First-principles data

r2SCAN+rVV10 run on C12H8MnN2Se3Sn in P-1 finished: electron effective mass = 10.00 m_e